{"compound": "CdGaBO4", "space_group": "I-4", "method": "r2SCAN meta-GGA", "energy of formation [eV/atom]": -2.06}